Simulation summary

Within LAK on r²SCAN geometries, an In atom (neighbours O at 2.02, 2.09, 2.13, 2.24, 2.30 and 2.46 Å; nearest metal Ga at 2.98 Å; 3.12 Å from the defect) at interstitial H (charge 0; as H on metal; nearest metals Zn at 1.8 Å, Ga at 2.0 Å, Zn at 2.7 Å, In at 3.1 Å and Ga at 3.1 Å) in amorphous InGaZnO4 (cooled at 270 K/ps) (remark: a learned potential made the glass; the structure isn't a minimum in HSE06; the isotropic part lacks core polarization; this form is never the stable one in HSE06) is found to have an isotropic hyperfine interaction with the indium-115 nucleus of -34.7 MHz, a ¹¹⁵In HFCC (smallest-magnitude principal component) of -33.8 MHz, a ¹¹⁵In hyperfine coupling tensor principal component (intermediate in magnitude) of -34.0 MHz and a principal value of A(¹¹⁵In) with the largest magnitude of -36.1 MHz. Within r²SCAN ΔSCF on r²SCAN+rVV10 geometries, a surface O atom (bonded to 3 Ru, and to Si of the adsorbate; 0.1 Å above the adsorbate-free surface's top heavy atom) beside intact adsorbed SiH2I2 on (2×2)-O_hcp/Ru(0001) at θ_O = 0.25 (adsorbed at an areal density of 0.99/nm²) (remark: its lab check passed, but had no case like this; at best metastable, as a reacted form is lower) is found to have an O 1s BE (vs. EF, one-point calibration to experiment) of 530.77 eV. A C atom (bonded to 3 H and N; one of 2 alike) of intact adsorbed SiMe3(NMe2) on clean (110) surface of GaAs (adsorbed at an areal density of 0.74/nm²) was studied in r²SCAN+rVV10, where its distance from C to its nearest bonded H neighbour equals 1.09 Å, its length of the longest carbon–hydrogen bond equals 1.10 Å, its r(C-N) equals 1.48 Å and its perpendicular height above the outermost heavy atom of the adsorbate-free substrate equals 1.6 Å. Within rev-vdW-DF2, Pt in place of one Si atom in the top plane of the Si-terminated Mo3Si(110) surface (remark: this method missed its lab check on pure metals) is found to have an E_sub (Pt replacing Si, solid Pt and Si as references) of 1.18 eV and an E_seg (vs. equivalent site 3.2 Å deep, negative when this site is preferred) of 0.47 eV. The reaction MoOCl4 → MoOCl3* + Cl* at a full inhibitor layer of (dimethylamino)trimethylsilane (bound by SiMe3(NMe2) → SiC5H14N* + ½ H2; 2.0 per nm²), less one molecule per cell, on bare Mo(110) (1.54 nm² cell) was studied in r²SCAN+rVV10 (remark: not checked against measurements), where its final-state energy with products adsorbed, relative to reactants at infinite separation equals -7.63 eV. Within HSE06 ΔSCF on r²SCAN+rVV10 geometries, an O atom (bonded to C and Hf; one of 3 alike) of intact adsorbed Hf(OMe)4 on amorphous SiO2 surface with Si-CH3 species at an areal density of 4.1 nm⁻² (adsorbed at an areal density of 0.69/nm²) (remark: not checked against measurements; one small patch, and a learned potential made the glass) is found to have an O 1s core-electron binding energy shift (ΔCEBE) relative to O bonded to both C and Hf in gas-phase tetramethoxyhafnium of -0.43 eV. The reaction BuSH → SBu* + H* (by S-H scission; BuSH = butanethiol) on Ta (110), bare (1.23 nm² surface unit cell, gas-phase pressure of 10 Pa) was studied in transition-state theory on optB88-vdW//r²SCAN+rVV10 (remark: r2SCAN+rVV10 missed its lab check on sticking probabilities; an upper limit; no saddle was found), where its log₁₀ of the net reaction rate per surface site (s⁻¹) at 150 °C, side reactions ignored equals 4.4, its log₁₀ of the net reaction rate per surface site (s⁻¹) at 250 °C, side reactions ignored equals 4.4, its log₁₀ of the net reaction rate per surface site (s⁻¹) at 350 °C, side reactions ignored equals 4.3 and its log₁₀ of the net reaction rate per surface site (s⁻¹) at 450 °C, side reactions ignored equals 4.3. Within ωB97M-V without VV10//ωB97X-D3(BJ), gaseous Ga(NMe2) (name: (dimethylamido)gallium) is found to have a net dipole moment of 0.54 D. Within ωB97M-V/C-PCM//B3LYP-D4, the wet-etch step in which aqueous OH⁻ breaks the Si-O bond of the SiO2 cluster model Si(OH)3-OSi(OH)3 (1 further explicit water, etchant at 1 mol/L, associative path) (remark: this method missed its lab check; with so few waters the separated reactants lie too high, so the etchant seems too reactive) is found to have a free energy of activation ΔG_act (25 °C, max. rise from reactants or any prior minimum) of 50.3 kJ mol⁻¹ and a lg(k/s⁻¹) per bond from Eyring theory at 25 °C and c(etchant) = 1 mol/L of 4.0. Within HSE06 (relaxed in HSE06), interstitial H in amorphous In-Ga-Zn oxide (In:Ga:Zn = 3:2:1) (Fermi level at the conduction band minimum, against ½H2) (remark: a learned potential made the glass; not checked against measurements; some of its traps are shallow in r2SCAN, and may ionise in a larger cell) is found to have a σ(E_f) over sites, q = -1 of 0.45 eV. Within ωB97M-V//ωB97X-D3(BJ), the gas-phase dissociation BCl2(OH)⁻ → BCl(OH)⁻ (as loosely held pieces) + Cl (remark: not checked against measurements; the ion is at best metastable) is found to have a dissociation energy D_0 of 2.79 eV. the gas-phase ion-pair formation e⁻ + Zr(NH2)2(NMe2) → Zr(NH2)2⁺ + NMe2⁻ + e⁻ was studied in PBE0-D3(BJ)//ωB97X-D3(BJ) (remark: not checked against measurements), where its thermochemical threshold at 0 K equals 9.47 eV. Within HSE06 hybrid DFT, the carbon–vacancy pair (C(Si)–V(Si)) in diamond cubic Si (charge-state-specific ground-state geometry) (remark: the spin is unsure; it may have changed its form) is found to have a CTL (+1/0) from the valence band edge at -1% strain, [110] uniaxial loading, most favourable orientation of 0.077 eV. Within transition-state theory on rev-vdW-DF2//r²SCAN+rVV10, RuO4 adsorbed on a full inhibitor layer of CF3COOH (bound by CF3COOH + NH2* → C2O2F3* + NH3; 3.4 per nm²) on a-Si3N4 slab terminated by NH2 (4.3 nm⁻²) and NH (4.3 nm⁻²) (1.16 nm² surface unit cell, gas-phase pressure of 10 Pa) (remark: not checked against measurements; one patch of a glass that a learned potential made; the slab has a lower form; with estimated vibrations) is found to have a log10 θ_mol,eq (fractional, non-reactive) at 250 °C of -8.4. Within r²SCAN+rVV10, the reaction Ru(EtCp)(NC4H4) → C11H12NRu* + H* (by C-H scission; Ru(EtCp)(NC4H4) = (ethylcyclopentadienyl)(pyrrolyl)ruthenium) on bare C54-TiSi2(001) (1.57 nm² cell) (remark: not checked against measurements; other bonds change too; the slab has a lower form) is found to have a final-state energy with products adsorbed, relative to reactants at infinite separation of -3.80 eV. the gas-phase dissociative electron attachment e⁻ + GeH2(NCMe) → GeH(NCMe)⁻ (as loosely held pieces) + H (NCMe: acetonitrile) was studied in B2GP-PLYP-D3(BJ)//ωB97X-D3(BJ) (remark: not checked against measurements), where its thermochemical threshold at 0 K equals 2.00 eV. A Ga atom (neighbours O at 1.85, 1.87, 1.93 and 1.95 Å; H at 1.77 Å; nearest metal Ga at 3.02 Å; 1.77 Å from the defect) at interstitial H (charge 0; as H on metal; nearest metals Ga at 1.8 Å, Ga at 1.9 Å, Ga at 2.4 Å, Ga at 2.9 Å and Ga at 3.0 Å) in amorphous Ga2O3 was studied in r2SCAN meta-GGA (remark: a learned potential made the glass; the structure isn't a minimum in HSE06; this method's Ga and In couplings were 30 to 70% too small in two measured radicals; the isotropic part lacks core polarization; this form is never the stable one in HSE06), where its isotropic hyperfine parameter for ⁶⁹Ga equals 147 MHz, its smallest-magnitude principal value of the ⁶⁹Ga hyperfine tensor equals 116 MHz, its gallium-69 principal hyperfine parameter A of intermediate magnitude equals 120 MHz and its ⁶⁹Ga hyperfine principal value (largest in magnitude) equals 205 MHz. An O atom (neighbours Ga at 1.82 Å (which has 4 O), Zn at 1.96 Å (4 O), Zn at 1.98 Å (4 O)) in amorphous multicomponent oxide with In, Ga and Zn cations in a mole ratio of 1:1:4 (quenched sample no. 1, free of defects, convolved with a 1 eV broadening function, energies calibrated on the observed peak of ZnO) was studied in r²SCAN with a full core hole (remark: such values missed their lab check; a learned potential made the glass), where its E_onset (O K-edge, σ = 0.25 Mb) equals 532.19 eV, its center of gravity of the O K-edge absorption from 528 to 548 eV equals 538.41 eV, its 1st peak energy in O K-XANES (of 3 peaks) equals 534.5 eV, its hν at the 2nd of 3 O K-edge absorption maxima equals 537.4 eV and its energy of the 3rd of 3 peaks in the O K-edge XAS spectrum equals 543.4 eV. The bound H–vacancy pair, with the vacancy on the Al site, in TiAl (space group P4/mmm, No. 123) (H adjacent to 4 Ti, relative to the defect-free crystal and gas-phase H2, pure Al as reservoir for the removed Al) was studied in r²SCAN+rVV10 on rescaled r²SCAN geometries (remark: not checked against measurements; run without spin, though r2SCAN would give the crystal moments), where its solution energy without ZPE correction equals 2.29 eV and its solution energy including r2SCAN zero-point energy equals 2.33 eV. Within a collision-limit estimate on ωB97M(2)//PBE0-D3(BJ) with Lindemann falloff, the gas-phase reaction MoO2Cl → MoOCl + O (remark: not checked against measurements) is found to have a lg(k_upper / s⁻¹) at 300 °C, 100 Pa of N2 of -42.5. Within B2GP-PLYP-D3(BJ)//ωB97X-D3(BJ), the gas-phase DI channel e⁻ + MoCl4Br → 2e⁻ + MoCl3Br⁺ + Cl (remark: not checked against measurements) is found to have a thermochemical threshold at 0 K of 10.50 eV. Methoxo(methyl)bis(methylcyclopentadienyl)hafnium adsorbed on a full inhibitor layer of butanethiol (bound by BuSH → C4H9* + S* + ½ H2; 2.7 per nm²) on W (110), bare (A = 1.48 nm² per cell) was studied in transition-state theory on optB88-vdW//r²SCAN+rVV10 (remark: not checked against measurements; with estimated vibrations), where its Arrhenius Ea for molecular desorption at 250 °C equals 1.01 eV, its log10(k_des/s⁻¹) for molecular desorption at 150 °C equals 6.7, its log10(k_des/s⁻¹) for molecular desorption at 250 °C equals 9.0 and its log10(k_des/s⁻¹) for molecular desorption at 350 °C equals 10.5. Within r²SCAN-D4//ωB97X-D3(BJ), the gas-phase dissociative ionization e⁻ + BCl2(SMe) → BCl(SMe) + Cl⁺ + 2 e⁻ (remark: not checked against measurements) is found to have a thermochemical threshold at 0 K of 17.93 eV. IrCp(CO) adsorbed on Ir(111) was studied in optB88-vdW//rev-vdW-DF2 (remark: the same calculation in rev-vdW-DF2 missed its lab check), where its E_f (vs. Ir(s), CH4(g), H2O(g), H2(g)) equals 5.77 eV. O vacancy in a-In2O3 (average over samples, Fermi energy at the conduction band bottom, with respect to ½O2) was studied in HSE06 hybrid DFT (remark: a learned potential made the glass; not checked against measurements), where its min. E_f over sites (charge state +2) equals 1.02 eV and its min. E_f over sites (charge state 0) equals 2.26 eV. A Zn atom (bonded to 4 O at 1.96 to 1.99 Å) in amorphous multicomponent oxide with In, Ga and Zn cations in a mole ratio of 4:2:3 (no defects, quench #2) was studied in LAK on r²SCAN geometries (remark: such values missed their lab check; a learned potential made the glass; the sign means little, as η is near 1), where its ⁶⁷Zn quadrupolar coupling constant C_Q equals 6.9 MHz. Within B2GP-PLYP-D3(BJ)//ωB97X-D3(BJ), the gas-phase dissociative ionization e⁻ + LaH(vinyl)2 → LaH(vinyl)⁺ + C2H3 + 2 e⁻ (remark: not checked against measurements) is found to have a thermochemical threshold at 0 K of 8.60 eV. Within HSE06 on r²SCAN+rVV10 geometries, anatase TiO2 with 1 Gd for Ti and 1 F for O in 8 formula units (lowest arrangement found, stress-free) (remark: the same calculation in r2SCAN+rVV10 missed its lab check; these methods wrongly put other TiO2 phases below rutile) is found to have a total energy referenced to the rutile polymorph of -117.3 meV per formula unit. rs-Al0.75Sc0.25N with 16.7 cation% Gd (fully relaxed, single Al28Sc12Gd8N48 SQS) was studied in r²SCAN+rVV10, where its N effective coordination number equals 5.2 and its mean N bond length equals 2.125 Å. Within DD-r²SCAN, Co on Mg's site in MgO (space group Fm-3m) (in its lowest form at each charge) (remark: the supercell may bias an open shell's anisotropy; not checked against measurements) is found to have a slope of the defect formation energy versus biaxial strain in the (001) plane (tensile positive) for charge state 0 of -15 meV/% and a strain coefficient of the formation energy for uniaxial stress along [110], tension positive, charge state q = 0 of -7 meV/%. lanthanum replacing hafnium paired with a vacancy of oxygen at the 180-degree domain wall on (010) in polar orthorhombic (Pca21) HfO2 (for a complex in the +1 charge state at (0, 0, 0) and (-0.25, -0.25, -0.25) of the nonpolar parent cell, 3-fold oxygen site, one complex per 53 Å² of Pbca-like wall, tetragonal distortion inverted, polar layers in registry) was studied in r²SCAN+rVV10 (remark: not checked against measurements; the defect changes its form as the wall passes; a layer can be half reversed, so the wall's places are only nominal; uncorrected for its images' field, which can attract the wall), where its binding energy of the defect to the domain wall, positive for attraction equals -0.020 eV. the surface reaction SiH2N(C(CH3)(NCH3))(CH3)(ads) → Me-amd(ads) + SiH2(ads) on δ-Ni2Si(100) (Ni termination, b < a < c) (Me-amd: N,N'-dimethylacetamidinate) was studied in harmonic transition-state theory on r²SCAN+rVV10//rev-vdW-DF2 (remark: the same calculation in rev-vdW-DF2 missed its lab check on barriers; no saddle was found on the path), where its log₁₀ of the forward rate constant kf (s⁻¹) at 200 °C equals 7.6, its log₁₀ of the forward rate constant kf (s⁻¹) at 300 °C equals 8.8, its log₁₀ of the forward rate constant kf (s⁻¹) at 400 °C equals 9.7 and its log₁₀(k_−1/s⁻¹), reverse step, per site with θ = 1 for each reacting adsorbate, T = 300 °C equals 10.7.